Calculations on an O atom (bonded to 3 In and 1 Ga; to 2 In and 2 Ga without the defect; 3.44 Å from the defect) at interstitial H (charge -1; as H on metal; nearest metals In at 1.8 Å, In at 2.0 Å, Ga at 2.7 Å, In at 3.5 Å and In at 3.6 Å) in amorphous In-Ga-O with In:Ga = 2:1 with r2SCAN (remark: not checked against measurements; a learned potential made the glass; usually not the lowest form at this charge; includes a lasting rearrangement of the glass; without the cell's charged background, about 0.2 eV higher per unit of positive charge; with the core hole its sign may differ) yield an initial-state O 1s binding-energy shift (relative to its element's mean in the defect-free film) of -0.08 eV and an initial-state O 1s binding-energy shift (relative to the same atom without the defect) of -0.36 eV.
Calculations on an O atom (bonded to 2 In and 2 Zn; 3.42 Å from the defect) at an O vacancy holding two H (charge 0; as two H on metals; the missing O was bonded to 3 In and 1 Ga; nearest metals Ga at 1.9 Å, In at 2.3 Å, In at 2.4 Å, In at 2.8 Å and Zn at 3.3 Å) in low-density a-InGaZnO4 (ρ = 5.53 g/cm³) with r2SCAN (remark: not checked against measurements; a learned potential made the glass; includes a lasting rearrangement of the glass; with the core hole its sign may differ) yield an initial-state O 1s binding-energy shift (relative to its element's mean in the defect-free film) of -0.16 eV and an initial-state O 1s binding-energy shift (relative to the same atom without the defect) of 0.19 eV.
Calculations on an O atom (neighbours Ga at 1.82 Å (which has 4 O), Ga at 2.05 Å (5 O), In at 2.19 Å (5 O); 2.48 Å from the defect) at an O vacancy with one H 3.3 Å away (charge -1; as H on metal; the missing O was bonded to 1 In and 2 Ga; the metals nearest to the vacant site are In at 1.5 Å, Ga at 1.7 Å, Ga at 2.7 Å, Ga at 3.5 Å and In at 3.7 Å) in amorphous In-Ga oxide (In:Ga = 1:1) with r2SCAN (remark: not checked against measurements; a learned potential made the glass; metals trap two of the electrons, and in HSE06 such forms are almost never as stable as charge +1; without the cell's charged background, about 0.2 eV higher per unit of positive charge; with the core hole its sign may differ) yield an initial-state O 1s binding-energy shift (relative to its element's mean in the defect-free film) of -0.51 eV and an initial-state O 1s binding-energy shift (relative to the same atom without the defect) of -0.78 eV.
Calculations on an O atom (bonded to 2 Ga and 1 Zn; 3.42 Å from the defect) at an O vacancy with one H 2.2 Å away (charge -1; as H on metal; the missing O was bonded to 2 Ga and 1 Zn; the metals nearest to the vacant site are Ga at 1.2 Å, Zn at 1.9 Å, Ga at 2.4 Å, Ga at 2.7 Å and Zn at 3.1 Å) in amorphous Ga-Zn-O with Ga:Zn = 2:1 with r2SCAN (remark: not checked against measurements; a learned potential made the glass; metals trap two of the electrons; without the cell's charged background, about 0.2 eV higher per unit of positive charge; with the core hole its sign may differ) yield an initial-state O 1s binding-energy shift (relative to its element's mean in the defect-free film) of 0.45 eV and an initial-state O 1s binding-energy shift (relative to the same atom without the defect) of 0.02 eV.
With r2SCAN, we obtain for an O atom (of a hydroxyl; neighbours Zn at 1.99 Å (which has 4 O), In at 2.30 Å (6 O), In at 2.46 Å (6 O); H at 0.983 Å; 0.98 Å from the defect) at interstitial H (charge +1; as a hydroxyl; nearest metals Zn at 2.4 Å, Zn at 2.6 Å, In at 2.7 Å, In at 2.9 Å and In at 2.9 Å) in amorphous In-Zn oxide (In:Zn = 2:1) (remark: not checked against measurements; a learned potential made the glass; without the cell's charged background, about 0.2 eV higher per unit of positive charge; with the core hole its sign may differ) an initial-state O 1s binding-energy shift (relative to its element's mean in the defect-free film) of 1.17 eV and an initial-state O 1s binding-energy shift (relative to the same atom without the defect) of 1.56 eV.
With r2SCAN, we obtain for an O atom (bonded to 3 In; 3.15 Å from the defect) at an O vacancy (charge +2; the missing O was bonded to 4 In; nearest metals In at 2.2 Å, In at 2.5 Å, In at 2.5 Å, In at 2.6 Å and In at 3.1 Å) in amorphous 4:1:1 indium-gallium-zinc oxide (remark: not checked against measurements; a learned potential made the glass; without the cell's charged background, about 0.2 eV higher per unit of positive charge; with the core hole its sign may differ) an initial-state O 1s binding-energy shift (relative to its element's mean in the defect-free film) of 0.72 eV and an initial-state O 1s binding-energy shift (relative to the same atom without the defect) of 0.30 eV.
With r2SCAN, we obtain for an O atom (bonded to 1 In and 2 Ga; 2.78 Å from the defect) at an O vacancy (charge +2; the missing O was bonded to 1 In and 2 Ga; nearest metals Ga at 2.1 Å, In at 2.1 Å, Ga at 2.6 Å, Ga at 3.0 Å and In at 3.5 Å) in amorphous 1:4:1 indium-gallium-zinc oxide (remark: not checked against measurements; a learned potential made the glass; without the cell's charged background, about 0.2 eV higher per unit of positive charge; with the core hole its sign may differ) an initial-state O 1s binding-energy shift (relative to its element's mean in the defect-free film) of 0.13 eV and an initial-state O 1s binding-energy shift (relative to the same atom without the defect) of 0.31 eV.
With r2SCAN, we obtain for an O atom (bonded to 4 Zn; 3.88 Å from the defect) at interstitial H (charge +1; as a hydroxyl; nearest metals Zn at 2.4 Å, Ga at 2.5 Å, In at 2.7 Å, In at 2.7 Å and In at 3.0 Å) in amorphous 5:1:6 indium-gallium-zinc oxide (remark: not checked against measurements; a learned potential made the glass; includes a lasting rearrangement of the glass; without the cell's charged background, about 0.2 eV higher per unit of positive charge; with the core hole its sign may differ) an initial-state O 1s binding-energy shift (relative to its element's mean in the defect-free film) of 0.02 eV and an initial-state O 1s binding-energy shift (relative to the same atom without the defect) of -0.07 eV.
With r2SCAN, we obtain for an O atom (neighbours Ga at 1.88 Å (which has 5 O), Zn at 1.98 Å (4 O), In at 2.12 Å (6 O), Ga at 2.22 Å (5 O)) in amorphous In-Ga-Zn oxide (In:Ga:Zn = 3:2:1) (defect-free, quenched sample 4) (remark: not checked against measurements; a learned potential made the glass) an initial-state O 1s binding-energy shift (relative to its element's mean in the defect-free film) of -0.09 eV.
With r2SCAN, we obtain for an O atom (bonded to 3 In and 1 Ga; 2.27 Å from the defect) at interstitial H (charge -1; as a hydroxyl; nearest metals In at 2.4 Å, Ga at 2.6 Å, In at 2.6 Å, In at 2.7 Å and In at 2.8 Å) in amorphous In-Ga-O with In:Ga = 3:1 (remark: not checked against measurements; a learned potential made the glass; it may ionize in a larger cell; metals trap two of the electrons, and in HSE06 such forms are almost never as stable as charge +1; without the cell's charged background, about 0.2 eV higher per unit of positive charge; with the core hole its sign may differ) an initial-state O 1s binding-energy shift (relative to its element's mean in the defect-free film) of 0.11 eV and an initial-state O 1s binding-energy shift (relative to the same atom without the defect) of 0.00 eV.
With r2SCAN, we obtain for an O atom (bonded to 2 In and 2 Zn; 3.68 Å from the defect) at interstitial H (charge +1; as a hydroxyl; nearest metals Zn at 2.5 Å, Zn at 2.5 Å, Zn at 2.7 Å, Zn at 2.7 Å and In at 2.8 Å) in amorphous In-Zn-O with In:Zn = 1:2 (remark: not checked against measurements; a learned potential made the glass; without the cell's charged background, about 0.2 eV higher per unit of positive charge; with the core hole its sign may differ) an initial-state O 1s binding-energy shift (relative to its element's mean in the defect-free film) of -0.11 eV and an initial-state O 1s binding-energy shift (relative to the same atom without the defect) of -0.26 eV.
With r2SCAN, we obtain for an O atom (bonded to 1 Ga and 3 Zn; 3.51 Å from the defect) at an O vacancy holding one H (charge -1; as H on metal; the missing O was bonded to 1 Ga and 2 Zn; nearest metals Zn at 1.3 Å, Zn at 2.0 Å, Ga at 2.7 Å, Ga at 3.2 Å and Ga at 3.4 Å) in amorphous Ga-Zn oxide (Ga:Zn = 1:2) (remark: not checked against measurements; a learned potential made the glass; metals trap two of the electrons, and in HSE06 such forms are almost never as stable as charge +1; without the cell's charged background, about 0.2 eV higher per unit of positive charge; with the core hole its sign may differ) an initial-state O 1s binding-energy shift (relative to its element's mean in the defect-free film) of -0.26 eV and an initial-state O 1s binding-energy shift (relative to the same atom without the defect) of -0.19 eV.
Calculations on an O atom (bonded to 4 In; 2.93 Å from the defect) at two interstitial H from a split H2 (charge 0; as one H on metal and a hydroxyl; the metals nearest to either H are In at 1.9 Å, In at 2.1 Å, In at 2.6 Å, In at 2.6 Å and In at 3.1 Å) in non-crystalline In2O3 with r2SCAN (remark: not checked against measurements; a learned potential made the glass; includes a lasting rearrangement of the glass; with the core hole its sign may differ) yield an initial-state O 1s binding-energy shift (relative to its element's mean in the defect-free film) of -0.22 eV and an initial-state O 1s binding-energy shift (relative to the same atom without the defect) of -0.14 eV.
With r2SCAN, we obtain for an O atom (bonded to 3 Ga; 2.70 Å from the defect) at an O vacancy (charge 0; the missing O was bonded to 2 Ga and 1 Zn; nearest metals Ga at 1.5 Å, Ga at 1.5 Å, Zn at 2.1 Å, Zn at 3.0 Å and Zn at 3.4 Å) in amorphous Ga-Zn-O with Ga:Zn = 1:5 (remark: not checked against measurements; a learned potential made the glass; with the core hole its sign may differ) an initial-state O 1s binding-energy shift (relative to its element's mean in the defect-free film) of 0.31 eV and an initial-state O 1s binding-energy shift (relative to the same atom without the defect) of -0.02 eV.
Calculations on an O atom (bonded to 2 Ga and 1 Zn; to 1 In, 2 Ga and 1 Zn without the defect; 3.20 Å from the defect) at an O vacancy with one H 2.4 Å away (charge -1; as H on metal; the missing O was bonded to 2 In, 1 Ga and 1 Zn; the metals nearest to the vacant site are In at 1.7 Å, Ga at 1.9 Å, Zn at 2.3 Å, In at 2.6 Å and Zn at 3.4 Å) in amorphous 1:3:6 indium-gallium-zinc oxide with r2SCAN (remark: not checked against measurements; a learned potential made the glass; it may ionize in a larger cell; metals trap two of the electrons, and in HSE06 such forms are almost never as stable as charge +1; without the cell's charged background, about 0.2 eV higher per unit of positive charge; with the core hole its sign may differ) yield an initial-state O 1s binding-energy shift (relative to its element's mean in the defect-free film) of -0.54 eV and an initial-state O 1s binding-energy shift (relative to the same atom without the defect) of -0.43 eV.
With r2SCAN, we obtain for an O atom (bonded to 4 Zn; 2.89 Å from the defect) at an O vacancy with one H 3.5 Å away (charge -1; as H on metal; the missing O was bonded to 1 In and 3 Zn; the metals nearest to the vacant site are In at 1.6 Å, Zn at 1.9 Å, Zn at 2.6 Å, Zn at 2.6 Å and Zn at 3.0 Å) in amorphous In-Zn-O with In:Zn = 1:5 (remark: not checked against measurements; a learned potential made the glass; metals trap two of the electrons, and in HSE06 such forms are almost never as stable as charge +1; includes a lasting rearrangement of the glass; without the cell's charged background, about 0.2 eV higher per unit of positive charge; with the core hole its sign may differ) an initial-state O 1s binding-energy shift (relative to its element's mean in the defect-free film) of 0.50 eV and an initial-state O 1s binding-energy shift (relative to the same atom without the defect) of -0.08 eV.